Calculated properties

Compound; System; Functional; Remark; Result
melt-quenched Mo2O5 interlayer about 4 Å thick between bcc Mo(110) electrodes; most stable of 3 small samples, stacking sequence given bottom to top, close-packed rows aligned; PBEsol; "the same calculation in r2SCAN missed its lab check; a learned potential made the glass; the film has reacted with the leads"; "rigid work of separation (at the weakest rigid cut) 3.45 J/m²; relaxed work of separation (at the weakest rigid cut) 0.89 J/m²; rigid work of separation (between the lower Mo and the Mo2O5) 8.16 J/m²; rigid work of separation (between the Mo2O5 and the upper Mo) 6.65 J/m²"
the fcc Ir(111) / about 10 Å of melt-quenched Ti2ON / fcc Ir(111) junction; the lowest in energy of 3 small samples, listed from the bottom up, close-packed rows parallel, the two leads aligned; PBEsol; "the same calculation in r2SCAN missed its lab check; a learned potential made the glass"; "rigid work of separation (at the weakest rigid cut) 3.94 J/m²; relaxed work of separation (at the weakest rigid cut) 2.01 J/m²; rigid work of separation (between the lower Ir and the Ti2ON) 5.61 J/m²; rigid work of separation (between the Ti2ON and the upper Ir) 5.60 J/m²"